1. tetragonal Ca3BN3 (P4/mmm), evaluated at temperature T = 600 K: r²SCAN percentage ratio of third-order to harmonic forces under classical thermal sampling 24, 100 × τ_4ph⁻¹/τ_total⁻¹ for heat-carrying modes 26, percentage contribution of tunneling to thermal conductivity 8
2. orthorhombic Mg2AlTaN4 (Pmn21), evaluated at temperature T = 300 K: r²SCAN percentage ratio of third-order to harmonic forces under classical thermal sampling 14, 100 × τ_4ph⁻¹/τ_total⁻¹ for heat-carrying modes 2, percentage contribution of tunneling to thermal conductivity 0.00
3. monoclinic K2MoO2(P2O7) (C2/c): r²SCAN maximum phonon frequency 1245 1/cm, maximum longitudinal phonon frequency at the Gamma point 1245 1/cm, ⟨ω_ph⟩ 446 1/cm, first-moment Debye temperature 855 K, largest frequency gap in the phonon band structure 142 1/cm, vibrational energy at 0 K 82.9 meV atom⁻¹
4. monoclinic SrMoSiO5 (C2/c): r²SCAN+U rms vibrational amplitude of Sr in the a direction at 298 K 0.105 angstrom, rms displacement u_rms of Sr along [010] at T = 298 K 0.067 angstrom, 298 K rms displacement ⟨u_c²⟩^(1/2) of strontium atoms 0.146 angstrom, rms vibrational amplitude of Mo in the a direction at 298 K 0.061 angstrom, rms displacement u_rms of Mo along [010] at T = 298 K 0.060 angstrom, 298 K rms displacement ⟨u_c²⟩^(1/2) of molybdenum atoms 0.055 angstrom
5. Bi2MgO4 (C2/m), electrons: r²SCAN + spin-orbit coupling peak relaxation-time-normalized power factor at 600 K with S at least 100 μV K⁻¹ in absolute value 11 ×10¹⁰ W/(m K² s), peak relaxation-time-normalized power factor at 900 K with S at least 100 μV K⁻¹ in absolute value 22 ×10¹⁰ W/(m K² s)
6. tetragonal lead(IV) sulfide (I4/mcm), p-type carriers: r²SCAN + spin-orbit coupling (remark: The undoped crystal's own electrons and holes change the coefficient by 10 μV/K or more up to 10¹⁸ per cm³ at 300 K, up to 10¹⁹ at 600 K and up to 10¹⁹ at 900 K, and the second set's often at heavier doping and lower temperature too. Those values, of which some even have their sign reversed, hang on the gap, and on giving electrons and holes the same relaxation time. r2SCAN usually makes a gap too narrow. HSE06 gives these bands a gap of 0.25 eV) peak relaxation-time-normalized power factor at 300 K with S at least 100 μV K⁻¹ in absolute value 1.5 ×10¹⁰ W/(m K² s)
7. monoclinic Sr2ScMoO6 (P21/c): r²SCAN+U vibrational Helmholtz energy A_vib at 50 K 58 meV atom⁻¹, vibrational Helmholtz energy A_vib at 100 K 57 meV atom⁻¹, vibrational Helmholtz energy A_vib at 200 K 46 meV atom⁻¹, vibrational Helmholtz energy A_vib at 298 K 27 meV atom⁻¹, vibrational Helmholtz energy A_vib at 600 K -69 meV atom⁻¹, vibrational Helmholtz energy A_vib at 1000 K -252 meV atom⁻¹
8. FeGa3 (P42/mnm): r²SCAN hole polaron binding energy (Fröhlich model) 21 meV, large-polaron binding energy for electrons 14 meV